Relaxed structures from a DFT study of the etch step (*O)GeCl4 → the surface without it + GeCl4(g) (GeCl4 leaving; once the site has reacted with 4 HCl) on bare rutile GeO2(110)

They can include metastable forms, forms that only their symmetry keeps from distorting, and reference structures, such as a clean host or a free molecule. Many lattices were held, and may come from another functional. Learned potentials proposed many of the starting structures, and made any amorphous part.

A slab (2 Cl, 48 Ge, 2 H and 96 O atoms), relaxed in r2SCAN+rVV10 with the first 72 atoms held:
148
Lattice="10.6193 0 0 3.3333 10.0826 0 0 0 25" pbc="T T F"
O 6.471 0.84 6
O 8.796 2.521 6
O 11.121 4.201 6
O 2.828 5.881 6
O 5.153 7.562 6
O 7.478 9.242 6
Ge 5.308 0 7.066
Ge 7.633 1.681 7.066
Ge 9.959 3.361 7.066
Ge 12.284 5.041 7.066
Ge 3.99 6.722 7.066
Ge 6.316 8.402 7.066
O 8.778 0.096 7.162
O 4.163 1.584 7.163
O 11.103 1.776 7.162
O 6.489 3.264 7.163
O 2.809 3.457 7.162
O 8.814 4.944 7.163
O 5.135 5.137 7.162
O 11.139 6.625 7.163
O 7.46 6.818 7.162
O 2.846 8.305 7.163
O 9.786 8.498 7.162
O 5.171 9.986 7.163
Ge 10.618 0 7.459
Ge 2.324 1.68 7.459
Ge 4.649 3.361 7.459
Ge 6.975 5.041 7.459
Ge 9.3 6.722 7.459
Ge 11.626 8.402 7.459
O 6.47 0.84 8.44
O 8.796 2.52 8.44
O 11.121 4.2 8.44
O 2.827 5.881 8.44
O 5.153 7.561 8.44
O 7.478 9.242 8.44
O 10.617 0 9.256
O 2.323 1.68 9.256
O 4.649 3.361 9.256
O 6.974 5.041 9.256
O 9.299 6.722 9.256
O 11.625 8.402 9.256
Ge 6.47 0.84 10.282
Ge 8.795 2.52 10.282
Ge 11.121 4.2 10.282
Ge 2.827 5.881 10.282
Ge 5.152 7.561 10.282
Ge 7.478 9.242 10.282
O 8.347 0.692 10.391
O 4.593 0.988 10.39
O 10.672 2.372 10.391
O 6.918 2.668 10.39
O 2.378 4.053 10.391
O 9.244 4.349 10.39
O 4.704 5.733 10.391
O 11.569 6.029 10.39
O 7.029 7.413 10.391
O 3.275 7.71 10.39
O 9.355 9.094 10.391
O 5.601 9.39 10.39
Ge 1.161 0.84 10.512
Ge 3.486 2.52 10.512
Ge 5.811 4.201 10.512
Ge 8.137 5.881 10.512
Ge 10.462 7.562 10.512
Ge 12.788 9.242 10.512
O 10.617 -0.001 11.677
O 2.323 1.68 11.677
O 4.649 3.36 11.677
O 6.974 5.041 11.677
O 9.3 6.721 11.677
O 11.625 8.402 11.677
O 6.491 0.856 12.246
O 5.151 7.561 12.242
O 7.475 9.241 12.244
O 8.817 2.536 12.287
O 11.101 4.187 12.284
O 2.807 5.867 12.251
Ge 5.317 0.008 13.391
Ge 3.976 6.713 13.389
Ge 6.313 8.401 13.413
O 4.201 1.529 13.513
Ge 7.665 1.703 13.454
Ge 9.967 3.367 13.55
O 2.778 3.5 13.529
Ge 12.247 5.014 13.476
O 5.104 5.191 13.535
O 11.17 6.582 13.531
O 7.414 6.871 13.538
O 2.886 8.26 13.537
O 9.745 8.553 13.511
O 5.205 9.926 13.539
O 8.754 0.141 13.555
Ge 2.326 1.683 13.619
O 11.074 1.803 13.574
O 6.523 3.228 13.556
Ge 4.645 3.358 13.611
O 8.829 4.91 13.574
Ge 6.972 5.044 13.627
Ge 9.302 6.724 13.619
Ge 11.621 8.399 13.611
Ge 3.332 10.079 13.627
O 6.45 0.826 14.646
O 8.782 2.511 14.746
O 2.854 5.9 14.654
O 5.15 7.56 14.663
O 7.474 9.239 14.671
O 11.132 4.209 14.759
O 2.369 1.653 15.463
O 4.633 3.356 15.456
O 6.937 5.082 15.533
O 9.287 6.776 15.462
O 11.614 8.391 15.456
O 3.357 10.037 15.534
Ge 6.453 0.829 16.435
Ge 2.834 5.887 16.443
Ge 5.156 7.565 16.451
Ge 7.475 9.241 16.466
O 8.282 0.685 16.641
O 6.89 2.611 16.639
Ge 1.193 0.908 16.741
O 10.65 2.385 16.664
Ge 8.784 2.514 16.684
O 2.414 4.12 16.655
Ge 5.764 4.149 16.741
O 9.248 4.326 16.662
Ge 8.211 5.893 16.74
O 11.642 6.043 16.654
Ge 12.722 9.215 16.742
O 4.617 0.934 16.769
Ge 11.138 4.214 16.822
O 4.691 5.792 16.777
O 6.988 7.45 16.787
O 3.326 7.68 16.777
O 9.31 9.136 16.77
O 5.622 9.341 16.787
Ge 3.478 2.545 16.87
Ge 10.482 7.548 16.87
O 2.305 1.679 17.911
O 4.674 3.369 17.922
O 9.291 6.707 17.91
O 11.64 8.425 17.923
O 10.607 0.002 17.954
O 6.972 5.032 17.953
H 10.182 0.584 18.614
H 7.392 4.445 18.612
Cl 8.617 2.395 18.957
Cl 11.282 4.32 18.995

A slab (2 Cl, 48 Ge, 2 H and 96 O atoms), relaxed in r2SCAN+rVV10 with the first 72 atoms held:
148
Lattice="10.6193 0 0 3.3333 10.0826 0 0 0 27.5" pbc="T T F"
O 6.471 0.84 6
O 8.796 2.521 6
O 11.121 4.201 6
O 2.828 5.881 6
O 5.153 7.562 6
O 7.478 9.242 6
Ge 5.308 0 7.066
Ge 7.633 1.681 7.066
Ge 9.959 3.361 7.066
Ge 12.284 5.041 7.066
Ge 3.99 6.722 7.066
Ge 6.316 8.402 7.066
O 8.778 0.096 7.162
O 4.163 1.584 7.163
O 11.103 1.776 7.162
O 6.489 3.264 7.163
O 2.809 3.457 7.162
O 8.814 4.944 7.163
O 5.135 5.137 7.162
O 11.139 6.625 7.163
O 7.46 6.818 7.162
O 2.846 8.305 7.163
O 9.786 8.498 7.162
O 5.171 9.986 7.163
Ge 10.618 0 7.459
Ge 2.324 1.68 7.459
Ge 4.649 3.361 7.459
Ge 6.975 5.041 7.459
Ge 9.3 6.722 7.459
Ge 11.626 8.402 7.459
O 6.47 0.84 8.44
O 8.796 2.52 8.44
O 11.121 4.2 8.44
O 2.827 5.881 8.44
O 5.153 7.561 8.44
O 7.478 9.242 8.44
O 10.617 0 9.256
O 2.323 1.68 9.256
O 4.649 3.361 9.256
O 6.974 5.041 9.256
O 9.299 6.722 9.256
O 11.625 8.402 9.256
Ge 6.47 0.84 10.282
Ge 8.795 2.52 10.282
Ge 11.121 4.2 10.282
Ge 2.827 5.881 10.282
Ge 5.152 7.561 10.282
Ge 7.478 9.242 10.282
O 8.347 0.692 10.391
O 4.593 0.988 10.39
O 10.672 2.372 10.391
O 6.918 2.668 10.39
O 2.378 4.053 10.391
O 9.244 4.349 10.39
O 4.704 5.733 10.391
O 11.569 6.029 10.39
O 7.029 7.413 10.391
O 3.275 7.71 10.39
O 9.355 9.094 10.391
O 5.601 9.39 10.39
Ge 1.161 0.84 10.512
Ge 3.486 2.52 10.512
Ge 5.811 4.201 10.512
Ge 8.137 5.881 10.512
Ge 10.462 7.562 10.512
Ge 12.788 9.242 10.512
O 10.617 -0.001 11.677
O 2.323 1.68 11.677
O 4.649 3.36 11.677
O 6.974 5.041 11.677
O 9.3 6.721 11.677
O 11.625 8.402 11.677
O 8.799 2.526 12.186
O 6.495 0.864 12.277
O 11.092 4.182 12.28
O 2.809 5.879 12.26
O 5.146 7.569 12.251
O 7.482 9.256 12.258
Ge 5.331 0.019 13.421
Ge 12.253 5.019 13.432
Ge 3.98 6.716 13.413
Ge 6.317 8.41 13.415
Ge 7.693 1.729 13.46
Ge 9.903 3.324 13.488
O 2.772 3.505 13.538
O 5.089 5.202 13.54
O 11.17 6.576 13.541
O 7.411 6.883 13.54
O 9.752 8.556 13.527
O 8.758 0.115 13.553
O 4.203 1.536 13.55
Ge 2.325 1.679 13.636
O 11.088 1.798 13.561
O 6.503 3.245 13.554
Ge 4.645 3.367 13.619
O 8.826 4.927 13.56
Ge 6.97 5.046 13.633
Ge 9.294 6.73 13.608
O 2.891 8.251 13.575
Ge 11.624 8.397 13.612
O 5.205 9.924 13.575
Ge 10.61 0.007 13.652
O 8.795 2.506 14.635
O 6.497 0.847 14.694
O 11.109 4.191 14.703
O 2.824 5.872 14.687
O 5.155 7.553 14.674
O 7.488 9.242 14.687
O 2.343 1.696 15.495
O 4.632 3.37 15.48
O 6.912 5.123 15.529
O 9.296 6.776 15.463
O 11.605 8.379 15.481
O 13.945 10.068 15.581
Ge 6.471 0.914 16.465
Ge 11.058 4.107 16.506
Ge 2.798 5.842 16.48
Ge 5.152 7.573 16.454
Ge 7.477 9.271 16.483
O 9.218 4.359 16.729
Ge 8.175 5.961 16.723
Ge 12.756 9.148 16.747
Ge 1.157 0.991 16.802
O 4.632 0.974 16.76
O 6.951 2.666 16.808
O 2.353 4.092 16.79
Ge 5.753 4.171 16.758
O 4.683 5.796 16.824
O 11.576 5.941 16.775
O 6.976 7.456 16.813
O 3.311 7.646 16.763
O 9.308 9.172 16.794
O 5.623 9.347 16.772
O 8.248 0.601 16.921
O 10.691 2.438 16.931
Ge 3.481 2.533 16.918
Ge 10.46 7.557 16.897
H 8.237 0.755 17.896
O 9.241 6.768 17.927
O 2.379 1.604 17.975
O 4.65 3.408 17.951
O 7.102 4.876 17.971
O 11.691 8.328 17.952
O 3.361 10.018 17.978
Ge 8.268 3.457 18.073
H 10.369 0.324 18.818
Cl 7.57 1.839 19.479
Cl 9.816 4.001 19.526

A slab (2 Cl, 48 Ge, 2 H and 96 O atoms), relaxed in r2SCAN+rVV10 with the first 72 atoms held:
148
Lattice="10.6193 0 0 3.3333 10.0826 0 0 0 27.5" pbc="T T F"
O 6.471 0.84 6
O 8.796 2.521 6
O 11.121 4.201 6
O 2.828 5.881 6
O 5.153 7.562 6
O 7.478 9.242 6
Ge 5.308 0 7.066
Ge 7.633 1.681 7.066
Ge 9.959 3.361 7.066
Ge 12.284 5.041 7.066
Ge 3.99 6.722 7.066
Ge 6.316 8.402 7.066
O 8.778 0.096 7.162
O 4.163 1.584 7.163
O 11.103 1.776 7.162
O 6.489 3.264 7.163
O 2.809 3.457 7.162
O 8.814 4.944 7.163
O 5.135 5.137 7.162
O 11.139 6.625 7.163
O 7.46 6.818 7.162
O 2.846 8.305 7.163
O 9.786 8.498 7.162
O 5.171 9.986 7.163
Ge 10.618 0 7.459
Ge 2.324 1.68 7.459
Ge 4.649 3.361 7.459
Ge 6.975 5.041 7.459
Ge 9.3 6.722 7.459
Ge 11.626 8.402 7.459
O 6.47 0.84 8.44
O 8.796 2.52 8.44
O 11.121 4.2 8.44
O 2.827 5.881 8.44
O 5.153 7.561 8.44
O 7.478 9.242 8.44
O 10.617 0 9.256
O 2.323 1.68 9.256
O 4.649 3.361 9.256
O 6.974 5.041 9.256
O 9.299 6.722 9.256
O 11.625 8.402 9.256
Ge 6.47 0.84 10.282
Ge 8.795 2.52 10.282
Ge 11.121 4.2 10.282
Ge 2.827 5.881 10.282
Ge 5.152 7.561 10.282
Ge 7.478 9.242 10.282
O 8.347 0.692 10.391
O 4.593 0.988 10.39
O 10.672 2.372 10.391
O 6.918 2.668 10.39
O 2.378 4.053 10.391
O 9.244 4.349 10.39
O 4.704 5.733 10.391
O 11.569 6.029 10.39
O 7.029 7.413 10.391
O 3.275 7.71 10.39
O 9.355 9.094 10.391
O 5.601 9.39 10.39
Ge 1.161 0.84 10.512
Ge 3.486 2.52 10.512
Ge 5.811 4.201 10.512
Ge 8.137 5.881 10.512
Ge 10.462 7.562 10.512
Ge 12.788 9.242 10.512
O 10.617 -0.001 11.677
O 2.323 1.68 11.677
O 4.649 3.36 11.677
O 6.974 5.041 11.677
O 9.3 6.721 11.677
O 11.625 8.402 11.677
O 8.8 2.524 12.186
O 6.495 0.862 12.279
O 11.093 4.181 12.278
O 2.81 5.877 12.261
O 5.147 7.567 12.251
O 7.484 9.255 12.26
Ge 5.333 0.018 13.427
Ge 12.253 5.019 13.431
Ge 3.981 6.715 13.411
Ge 6.319 8.41 13.414
O 4.204 1.534 13.548
Ge 7.692 1.728 13.463
Ge 9.904 3.323 13.486
O 2.772 3.503 13.542
O 5.089 5.202 13.542
O 11.171 6.576 13.536
O 7.412 6.882 13.543
O 9.752 8.555 13.531
O 8.758 0.114 13.553
Ge 2.327 1.677 13.636
O 11.09 1.798 13.562
O 6.503 3.244 13.552
Ge 4.646 3.366 13.62
O 8.827 4.926 13.556
Ge 6.971 5.044 13.633
Ge 9.296 6.728 13.608
O 2.893 8.25 13.572
Ge 11.626 8.396 13.61
O 5.205 9.922 13.572
Ge 10.61 0.008 13.65
O 8.796 2.507 14.633
O 6.498 0.845 14.7
O 11.108 4.196 14.698
O 2.824 5.876 14.689
O 5.153 7.556 14.673
O 7.483 9.244 14.692
O 2.354 1.679 15.496
O 4.635 3.362 15.479
O 6.915 5.118 15.527
O 9.302 6.768 15.464
O 11.612 8.37 15.478
O 3.328 10.064 15.578
Ge 5.162 7.559 16.45
Ge 6.481 0.909 16.475
Ge 11.058 4.106 16.501
Ge 2.803 5.833 16.482
Ge 7.482 9.266 16.489
O 9.22 4.354 16.734
Ge 8.181 5.951 16.723
Ge 12.757 9.139 16.74
Ge 1.152 0.994 16.8
O 4.638 0.966 16.773
O 6.958 2.662 16.798
O 2.356 4.083 16.785
Ge 5.76 4.159 16.755
O 4.689 5.786 16.818
O 11.581 5.935 16.776
O 6.983 7.447 16.807
O 3.323 7.64 16.79
O 9.314 9.164 16.794
O 5.621 9.332 16.808
O 8.257 0.591 16.919
O 10.692 2.436 16.894
Ge 3.483 2.524 16.918
Ge 10.462 7.549 16.899
H 8.304 0.766 17.888
O 4.651 3.402 17.949
O 9.243 6.762 17.929
O 11.699 8.314 17.949
O 10.557 0.028 17.98
O 2.376 1.598 17.976
O 7.103 4.873 17.969
Ge 8.269 3.452 18.086
H 3.605 9.688 18.78
Cl 7.523 1.868 19.477
Cl 9.829 3.982 19.525

A slab (3 Cl, 48 Ge, 3 H and 96 O atoms), relaxed in r2SCAN+rVV10 with the first 72 atoms held:
150
Lattice="10.6193 0 0 3.3333 10.0826 0 0 0 27.5" pbc="T T F"
O 6.471 0.84 6
O 8.796 2.521 6
O 11.121 4.201 6
O 2.828 5.881 6
O 5.153 7.562 6
O 7.478 9.242 6
Ge 5.308 0 7.066
Ge 7.633 1.681 7.066
Ge 9.959 3.361 7.066
Ge 12.284 5.041 7.066
Ge 3.99 6.722 7.066
Ge 6.316 8.402 7.066
O 8.778 0.096 7.162
O 4.163 1.584 7.163
O 11.103 1.776 7.162
O 6.489 3.264 7.163
O 2.809 3.457 7.162
O 8.814 4.944 7.163
O 5.135 5.137 7.162
O 11.139 6.625 7.163
O 7.46 6.818 7.162
O 2.846 8.305 7.163
O 9.786 8.498 7.162
O 5.171 9.986 7.163
Ge 10.618 0 7.459
Ge 2.324 1.68 7.459
Ge 4.649 3.361 7.459
Ge 6.975 5.041 7.459
Ge 9.3 6.722 7.459
Ge 11.626 8.402 7.459
O 6.47 0.84 8.44
O 8.796 2.52 8.44
O 11.121 4.2 8.44
O 2.827 5.881 8.44
O 5.153 7.561 8.44
O 7.478 9.242 8.44
O 10.617 0 9.256
O 2.323 1.68 9.256
O 4.649 3.361 9.256
O 6.974 5.041 9.256
O 9.299 6.722 9.256
O 11.625 8.402 9.256
Ge 6.47 0.84 10.282
Ge 8.795 2.52 10.282
Ge 11.121 4.2 10.282
Ge 2.827 5.881 10.282
Ge 5.152 7.561 10.282
Ge 7.478 9.242 10.282
O 8.347 0.692 10.391
O 4.593 0.988 10.39
O 10.672 2.372 10.391
O 6.918 2.668 10.39
O 2.378 4.053 10.391
O 9.244 4.349 10.39
O 4.704 5.733 10.391
O 11.569 6.029 10.39
O 7.029 7.413 10.391
O 3.275 7.71 10.39
O 9.355 9.094 10.391
O 5.601 9.39 10.39
Ge 1.161 0.84 10.512
Ge 3.486 2.52 10.512
Ge 5.811 4.201 10.512
Ge 8.137 5.881 10.512
Ge 10.462 7.562 10.512
Ge 12.788 9.242 10.512
O 10.617 -0.001 11.677
O 2.323 1.68 11.677
O 4.649 3.36 11.677
O 6.974 5.041 11.677
O 9.3 6.721 11.677
O 11.625 8.402 11.677
O 8.796 2.522 12.213
O 6.495 0.858 12.262
O 11.094 4.179 12.27
O 2.824 5.875 12.253
O 5.155 7.559 12.252
O 7.486 9.24 12.255
Ge 5.329 0.015 13.414
Ge 12.26 5.024 13.415
Ge 3.987 6.716 13.419
Ge 6.318 8.407 13.42
O 4.199 1.533 13.524
Ge 7.676 1.715 13.467
Ge 9.915 3.317 13.485
O 2.772 3.507 13.533
O 11.17 6.57 13.52
O 9.754 8.55 13.528
Ge 0.001 -0.001 13.639
O 8.757 0.119 13.562
Ge 2.329 1.679 13.627
O 11.085 1.801 13.556
O 6.511 3.241 13.558
Ge 4.644 3.36 13.624
O 8.834 4.913 13.567
Ge 6.979 5.037 13.643
O 5.103 5.198 13.568
Ge 9.3 6.725 13.615
O 7.414 6.867 13.565
O 2.894 8.251 13.551
Ge 11.627 8.392 13.61
O 5.21 9.927 13.551
O 6.464 0.847 14.672
O 8.795 2.501 14.671
O 11.117 4.203 14.684
O 2.815 5.887 14.674
O 5.153 7.57 14.677
O 7.484 9.244 14.681
O 2.359 1.682 15.478
O 4.625 3.35 15.474
O 9.304 6.775 15.471
O 11.639 8.329 15.465
O 3.356 10.065 15.548
O 6.982 5.049 15.58
H 8.742 1.403 16.167
Ge 6.469 0.936 16.47
Ge 11.132 4.119 16.483
Ge 2.832 5.862 16.471
Ge 5.153 7.568 16.468
Ge 7.476 9.282 16.477
H 8.834 3.583 16.586
O 8.323 0.661 16.678
O 4.691 5.783 16.729
Ge 12.751 9.192 16.74
Ge 1.178 0.983 16.782
O 4.603 0.96 16.771
O 2.377 4.099 16.756
Ge 5.81 4.063 16.761
O 9.303 4.416 16.806
Ge 8.191 5.954 16.76
O 11.607 5.95 16.801
O 6.996 7.469 16.794
O 3.315 7.669 16.794
O 9.329 9.195 16.78
O 5.618 9.346 16.787
Ge 3.489 2.531 16.907
O 10.717 2.45 16.858
O 6.888 2.602 16.856
Ge 10.472 7.578 16.867
O 9.275 6.774 17.928
O 11.65 8.422 17.927
O 2.364 1.634 17.967
O 4.615 3.45 17.957
O 6.977 5.051 18.008
O 3.337 10.072 17.975
H 10.165 0.579 18.591
Ge 6.605 5.276 19.735
Cl 4.89 6.54 19.828
Cl 6.297 3.399 20.628
Cl 8.179 6.24 20.736

A slab (3 Cl, 48 Ge, 3 H and 96 O atoms), relaxed in r2SCAN+rVV10 with the first 72 atoms held:
150
Lattice="10.6193 0 0 3.3333 10.0826 0 0 0 27.5" pbc="T T F"
O 6.471 0.84 6
O 8.796 2.521 6
O 11.121 4.201 6
O 2.828 5.881 6
O 5.153 7.562 6
O 7.478 9.242 6
Ge 5.308 0 7.066
Ge 7.633 1.681 7.066
Ge 9.959 3.361 7.066
Ge 12.284 5.041 7.066
Ge 3.99 6.722 7.066
Ge 6.316 8.402 7.066
O 8.778 0.096 7.162
O 4.163 1.584 7.163
O 11.103 1.776 7.162
O 6.489 3.264 7.163
O 2.809 3.457 7.162
O 8.814 4.944 7.163
O 5.135 5.137 7.162
O 11.139 6.625 7.163
O 7.46 6.818 7.162
O 2.846 8.305 7.163
O 9.786 8.498 7.162
O 5.171 9.986 7.163
Ge 10.618 0 7.459
Ge 2.324 1.68 7.459
Ge 4.649 3.361 7.459
Ge 6.975 5.041 7.459
Ge 9.3 6.722 7.459
Ge 11.626 8.402 7.459
O 6.47 0.84 8.44
O 8.796 2.52 8.44
O 11.121 4.2 8.44
O 2.827 5.881 8.44
O 5.153 7.561 8.44
O 7.478 9.242 8.44
O 10.617 0 9.256
O 2.323 1.68 9.256
O 4.649 3.361 9.256
O 6.974 5.041 9.256
O 9.299 6.722 9.256
O 11.625 8.402 9.256
Ge 6.47 0.84 10.282
Ge 8.795 2.52 10.282
Ge 11.121 4.2 10.282
Ge 2.827 5.881 10.282
Ge 5.152 7.561 10.282
Ge 7.478 9.242 10.282
O 8.347 0.692 10.391
O 4.593 0.988 10.39
O 10.672 2.372 10.391
O 6.918 2.668 10.39
O 2.378 4.053 10.391
O 9.244 4.349 10.39
O 4.704 5.733 10.391
O 11.569 6.029 10.39
O 7.029 7.413 10.391
O 3.275 7.71 10.39
O 9.355 9.094 10.391
O 5.601 9.39 10.39
Ge 1.161 0.84 10.512
Ge 3.486 2.52 10.512
Ge 5.811 4.201 10.512
Ge 8.137 5.881 10.512
Ge 10.462 7.562 10.512
Ge 12.788 9.242 10.512
O 10.617 -0.001 11.677
O 2.323 1.68 11.677
O 4.649 3.36 11.677
O 6.974 5.041 11.677
O 9.3 6.721 11.677
O 11.625 8.402 11.677
O 8.792 2.531 12.201
O 6.491 0.865 12.268
O 11.096 4.178 12.271
O 2.82 5.871 12.258
O 5.155 7.555 12.254
O 7.484 9.25 12.259
Ge 5.331 0.018 13.423
Ge 12.252 5.022 13.428
Ge 3.981 6.718 13.419
Ge 6.32 8.404 13.423
O 4.2 1.542 13.543
Ge 7.686 1.714 13.462
O 11.082 1.796 13.549
Ge 9.908 3.323 13.498
O 2.778 3.504 13.545
O 11.173 6.577 13.53
O 9.756 8.559 13.522
O 8.758 0.116 13.552
Ge 2.32 1.674 13.599
O 6.496 3.242 13.574
Ge 4.641 3.366 13.614
O 8.833 4.926 13.57
Ge 6.981 5.039 13.636
O 5.097 5.194 13.575
Ge 9.302 6.735 13.621
O 7.414 6.871 13.562
O 2.893 8.25 13.554
Ge 11.627 8.396 13.616
O 5.207 9.921 13.55
Ge 13.948 10.082 13.641
O 6.467 0.86 14.682
O 8.783 2.501 14.651
O 11.121 4.192 14.685
O 2.824 5.88 14.679
O 5.152 7.556 14.679
O 7.485 9.246 14.684
O 2.339 1.659 15.451
O 4.61 3.367 15.523
O 9.317 6.823 15.471
O 11.633 8.369 15.476
O 6.975 5.062 15.562
O 3.353 10.051 15.554
H 8.746 1.531 16.413
Ge 6.462 0.934 16.476
Ge 10.992 4.119 16.501
Ge 2.802 5.856 16.474
Ge 5.176 7.544 16.469
Ge 7.478 9.259 16.485
O 8.307 0.703 16.742
Ge 5.856 4.119 16.721
Ge 8.301 5.887 16.744
Ge 12.75 9.209 16.741
Ge 1.157 0.963 16.798
O 4.577 0.97 16.757
Ge 3.403 2.507 16.771
O 2.343 4.09 16.751
O 9.298 4.42 16.805
O 4.699 5.745 16.794
O 11.616 5.983 16.804
O 7.009 7.446 16.777
O 3.337 7.648 16.797
O 9.327 9.217 16.805
O 5.617 9.335 16.796
O 10.712 2.406 16.854
Ge 10.489 7.581 16.897
O 6.758 2.585 17.017
O 2.38 1.634 17.948
O 11.667 8.442 17.941
O 4.515 3.485 17.99
O 7.001 5.052 18.012
O 9.257 6.831 17.958
O 3.338 10.058 17.996
H 10.155 0.585 18.584
H 4.915 2.949 18.694
Ge 7.52 4.743 19.677
Cl 9.491 4.05 19.939
Cl 6.26 3.235 20.531
Cl 7.187 6.542 20.726

A slab (3 Cl, 48 Ge, 3 H and 96 O atoms), relaxed in r2SCAN+rVV10 with the first 72 atoms held:
150
Lattice="10.6193 0 0 3.3333 10.0826 0 0 0 27.5" pbc="T T F"
O 6.471 0.84 6
O 8.796 2.521 6
O 11.121 4.201 6
O 2.828 5.881 6
O 5.153 7.562 6
O 7.478 9.242 6
Ge 5.308 0 7.066
Ge 7.633 1.681 7.066
Ge 9.959 3.361 7.066
Ge 12.284 5.041 7.066
Ge 3.99 6.722 7.066
Ge 6.316 8.402 7.066
O 8.778 0.096 7.162
O 4.163 1.584 7.163
O 11.103 1.776 7.162
O 6.489 3.264 7.163
O 2.809 3.457 7.162
O 8.814 4.944 7.163
O 5.135 5.137 7.162
O 11.139 6.625 7.163
O 7.46 6.818 7.162
O 2.846 8.305 7.163
O 9.786 8.498 7.162
O 5.171 9.986 7.163
Ge 10.618 0 7.459
Ge 2.324 1.68 7.459
Ge 4.649 3.361 7.459
Ge 6.975 5.041 7.459
Ge 9.3 6.722 7.459
Ge 11.626 8.402 7.459
O 6.47 0.84 8.44
O 8.796 2.52 8.44
O 11.121 4.2 8.44
O 2.827 5.881 8.44
O 5.153 7.561 8.44
O 7.478 9.242 8.44
O 10.617 0 9.256
O 2.323 1.68 9.256
O 4.649 3.361 9.256
O 6.974 5.041 9.256
O 9.299 6.722 9.256
O 11.625 8.402 9.256
Ge 6.47 0.84 10.282
Ge 8.795 2.52 10.282
Ge 11.121 4.2 10.282
Ge 2.827 5.881 10.282
Ge 5.152 7.561 10.282
Ge 7.478 9.242 10.282
O 8.347 0.692 10.391
O 4.593 0.988 10.39
O 10.672 2.372 10.391
O 6.918 2.668 10.39
O 2.378 4.053 10.391
O 9.244 4.349 10.39
O 4.704 5.733 10.391
O 11.569 6.029 10.39
O 7.029 7.413 10.391
O 3.275 7.71 10.39
O 9.355 9.094 10.391
O 5.601 9.39 10.39
Ge 1.161 0.84 10.512
Ge 3.486 2.52 10.512
Ge 5.811 4.201 10.512
Ge 8.137 5.881 10.512
Ge 10.462 7.562 10.512
Ge 12.788 9.242 10.512
O 10.617 -0.001 11.677
O 2.323 1.68 11.677
O 4.649 3.36 11.677
O 6.974 5.041 11.677
O 9.3 6.721 11.677
O 11.625 8.402 11.677
O 8.794 2.522 12.217
O 6.495 0.863 12.267
O 11.095 4.184 12.263
O 2.821 5.879 12.254
O 5.151 7.563 12.252
O 7.484 9.245 12.254
Ge 5.329 0.017 13.414
Ge 12.263 5.024 13.414
Ge 3.985 6.718 13.418
Ge 6.318 8.408 13.418
O 4.199 1.534 13.531
Ge 7.675 1.719 13.48
Ge 9.92 3.322 13.473
O 2.774 3.506 13.526
O 11.171 6.572 13.526
O 9.754 8.554 13.517
Ge 10.617 0.001 13.644
O 8.757 0.126 13.565
Ge 2.328 1.679 13.627
O 11.082 1.801 13.553
O 6.509 3.24 13.558
Ge 4.643 3.361 13.628
O 8.833 4.919 13.57
Ge 6.972 5.04 13.636
O 5.098 5.198 13.554
Ge 9.299 6.732 13.608
O 7.41 6.869 13.556
O 2.891 8.254 13.557
Ge 11.624 8.396 13.615
O 5.207 9.926 13.557
O 6.469 0.84 14.68
O 8.797 2.526 14.676
O 11.133 4.192 14.671
O 2.824 5.883 14.679
O 5.152 7.561 14.675
O 7.484 9.24 14.678
O 2.349 1.683 15.478
O 4.617 3.361 15.477
O 9.29 6.808 15.459
O 11.624 8.343 15.471
O 6.948 5.053 15.563
O 3.343 10.069 15.556
H 8.85 3.635 16.183
H 8.743 1.437 16.368
Ge 6.456 0.923 16.48
Ge 11.125 4.114 16.474
Ge 2.83 5.856 16.476
Ge 5.152 7.561 16.464
Ge 7.471 9.267 16.476
O 9.28 4.401 16.64
Ge 8.183 5.94 16.715
O 8.301 0.644 16.75
O 4.592 0.948 16.756
Ge 1.167 0.98 16.787
O 2.37 4.094 16.756
Ge 5.803 4.053 16.786
O 4.689 5.788 16.799
O 11.598 5.942 16.79
O 6.994 7.459 16.78
O 3.309 7.665 16.782
O 9.318 9.182 16.804
Ge 12.743 9.182 16.751
O 5.613 9.336 16.789
O 10.708 2.449 16.866
Ge 3.479 2.521 16.899
O 6.872 2.588 16.861
Ge 10.463 7.562 16.874
O 9.268 6.715 17.916
O 11.65 8.387 17.933
O 2.359 1.624 17.966
O 4.6 3.425 17.959
O 7.019 5.038 17.987
O 3.335 10.06 17.981
H 10.172 0.553 18.616
Ge 7.465 4.832 19.703
Cl 9.43 4.063 19.887
Cl 6.154 3.48 20.632
Cl 7.267 6.742 20.583
